With HSE06+D3, we obtain for C3ClN (P21/m) a theoretical direct gap Eg,dir of 5.233 eV.

Calculations on Lu2CCl2 (R-3m) with revPBE0 yield a theoretical direct gap Eg,dir of 2.643 eV.

With optB86b-vdW, we obtain for SnGeSeTe (R3m) (+1% uniaxial strain along [0001]) a theoretical direct gap Eg,dir of 0.407 eV.

With HSE06, we obtain for CsGeS3 (P-1) (on the lattice of CsSnS3) a theoretical direct gap Eg,dir of 2.547 eV.

With LDA, we obtain for Al3B5N8 (P-6m2) a theoretical direct gap Eg,dir of 2.659 eV.

Calculations on InPS (C2/m) with evGW0@r²SCAN yield a theoretical direct gap Eg,dir of 2.198 eV.

Calculations on ordered Fr2KI0.5Cl2.5 (P-3m1) (at 2 GPa) with HSE06 yield a theoretical direct gap Eg,dir of 4.486 eV and a harmonic mean of the directional hole effective masses of 1.556 mₑ.

Calculations on Na3InCl6 (R3) (at 4 GPa) with DD-r²SCANH yield a theoretical direct gap Eg,dir of 7.441 eV.

With HSE06, we obtain for AlGaHfMgO6 (R3) a theoretical direct gap Eg,dir of 6.493 eV.

With rVV10, we obtain for C18H14O2Se2 (P-1) (at 2 GPa) a theoretical direct gap Eg,dir of 0.840 eV.

With r2SCAN, we obtain for AlB6PSb6 (Imm2) a theoretical direct gap Eg,dir of 1.098 eV.

With HSE06, we obtain for ordered Na2Al0.5Ga0.5F5 (C2/m) a theoretical direct gap Eg,dir of 8.257 eV and a median optical transition energy of 18.15 eV.